Computed values

| formula | space group | system | functional | remark | result |
|---|---|---|---|---|---|
| reaction Al(CH3CH(CH2)CH3)2(CH3)* → Al(CH3CH(CH2)CH3)2* + CH3* on Al-terminated D023-ZrAl3(110) | - | - | RPBE//rev-vdW-DF2 | the top lies below the separated reactants or products | ETS − EIS, with the adsorbed reactant as initial state -0.02 eV; saddle-point energy with respect to the gaseous reactant 0.00 eV |
| Pt2Si | I4/mmm, #139 | unsupported 3.08-nm-thick nanosheet with (001) faces, made, 21 atomic layers, both faces Si-terminated | RPBE on rescaled r2SCAN geometries | - | density of states at the Fermi level 0.253 states/(eV atom) |
| GaN(0001) with three Cl for every four top Ga atoms | - | one impact of a neutral 25 eV Ar atom, incident along the normal, aimed at a point 0.1 Å from the highest Ga atom, on a line that passes 1.78 Å from Cl 1.8 Å above the top and 1.85 Å from Cl 1.8 Å above the top, slab at 0 K | r2SCAN+rVV10 on r2SCAN geometries | not checked against measurements; one trajectory, not a mean | lasting change in total energy on going from the undisturbed target and free incident particle to the relaxed target plus any departed particles at rest 3.79 eV |
| the sublimation Ti2(C7H12N3)4(NtBu)2(s) → Ti2(C7H12N3)4(NtBu)2(g) (C7H12N3 has SMILES C1CN=C2[N-]CCCN2C1) | - | molecular crystal, space group Pbca, 4 formula units per primitive cell | r2SCAN+rVV10//rev-vdW-DF2 | the same calculation in rev-vdW-DF2 missed its lab check on differences between like compounds | electronic energy change on sublimation (no vibrational terms) 236.4 kJ mol⁻¹; estimated sublimation enthalpy ΔH_sub at 298 K (static ΔE_sub − 2RT) 231.4 kJ mol⁻¹ |
| bare Nb(110) | - | ordered monolayer of the phosphonic acid C18H39O3P (R-PO(OH)2 → RPO3H* + ½ H2, R = octadecyl), 5.21 molecules per nm², 2 per cell | rev-vdW-DF2 | this kind of calculation missed its lab check; such tilts were far too large | average tilt of the tails away from the perpendicular to the surface 26 deg |
| AlTi2N | P6_3/mmc, #194 | interstitial oxygen atom, under 1 bar of O2, if no compound forms | RPBE on rescaled r2SCAN geometries | not checked against measurements; beyond the dilute limit, so only a formal value | log10 of the equilibrium concentration of dissolved O in atoms per host atom at 100 °C 35.3; log10 of the equilibrium concentration of dissolved O in atoms per host atom at 400 °C 17.2; log10 of the equilibrium concentration of dissolved O in atoms per host atom at 800 °C 8.9 |
| amorphous 2:3:1 indium-gallium-zinc oxide | - | metal with a share of the trapped electrons at an O vacancy holding one H (charge -1; with two electrons trapped on metals) | HSE06 ΔSCF on r2SCAN geometries | not checked against measurements; a learned potential made the glass; without the cell's charged background, about 0.2 eV higher per unit of positive charge; some sites may ionize in a larger cell; some sites aren't minima in HSE06; some sites include a lasting rearrangement of the glass; most sites are probably less stable than at charge +1 | mean shift in In 3d core-electron binding energy (ΔCEBE) across the 6 sites whose first coordination shell is 3 O, measured from the In average in the defect-free film -0.64 eV; mean shift in In 3d core-electron binding energy (ΔCEBE) across the 14 sites whose first coordination shell is 4 O, measured from the In average in the defect-free film -0.41 eV; mean shift in In 3d core-electron binding energy (ΔCEBE) across the 3 sites whose first coordination shell is 5 O, measured from the In average in the defect-free film -0.49 eV |
| amorphous 2:1:3 indium-gallium-zinc oxide | - | O atom (bonded to 1 Ga and 2 Zn; 2.97 Å from the defect) at an O vacancy holding one H (charge -1; as H on metal; the missing O was bonded to 2 In and 2 Zn; nearest metals Zn at 1.8 Å, Zn at 1.9 Å, In at 2.4 Å, In at 3.1 Å and Zn at 3.5 Å) | DFT (r2SCAN) | not checked against measurements; a learned potential made the glass; the structure isn't a minimum in HSE06; it may ionize in a larger cell; metals trap two of the electrons, and in HSE06 such forms are almost never as stable as charge +1; without the cell's charged background, about 0.2 eV higher per unit of positive charge; with the core hole its sign may differ | O 1s binding energy shift in the initial-state approximation, relative to the O mean in the pristine film 0.26 eV; initial-state O 1s core-level binding energy shift relative to the same atom in the defect-free structure -0.12 eV |